First-principles data

When Al2Zr (P63/mmc) is measured, the density is 4.561 g/cm³ (X-ray density). When Al<sub>2</sub>Zr [Imma, #74] is calculated with r2SCAN meta-GGA, the density is 4.44 g/cm³ and the states at Fermi level is 0.33 per eV per atom. When ErV$_{17}$B$_{36}$ [P6/mmm] is calculated with r2SCAN meta-GGA, the density is 5.50 g/cm³, the energy above competing phases is 28 meV/atom and the states at Fermi level is 0.38 per eV per atom. When ZrAlTe [P4/nmm, #129] is calculated with r2SCAN meta-GGA, the magnetic moment is 0.00 μB/atom. We ran r2SCAN meta-GGA on Bi<sub>2</sub>Pd<sub>15</sub>La<sub>3</sub> [P6<sub>3</sub>/mmc, #194] and found that its magnetic moment is 0.00 μB/atom. We ran r2SCAN meta-GGA on AlScMgCa<sub>2</sub>SiS<sub>8</sub> [P2<sub>1</sub>/m, #11] and found that its magnetic moment is 0.00 μB/atom. When Sc<sub>4</sub>Pb<sub>3</sub>O<sub>12</sub> [R3, #146] is calculated with r2SCAN meta-GGA, the formation energy is -2.46 eV/atom. When CaBe2As2 [P-3m1] is calculated with r2SCANh, the computed least direct gap is 2.24 eV, the computed band gap with spin-orbit coupling is 1.30 eV, the density is 3.92 g/cm³ and the energy above competing phases is -106 meV/atom. We ran r2SCAN+rVV10 on YCaSi<sub>2</sub>Te<sub>6</sub> [P2<sub>1</sub>, #4] and found that its volume is 30.5 Å³/atom.